Calculations on Rh2Y3 in R-3, rhombohedral with OFR2 yield a density of states within about 0.4 eV of the Fermi level of 0.710 states/eV per atom.
Calculations on a phosphorus-for-selenium substitution in SnHf2S4Se2 in P-3m1, trigonal (1 of 8 replaced) with rVV10 yield a substitution energy of 1.41 eV.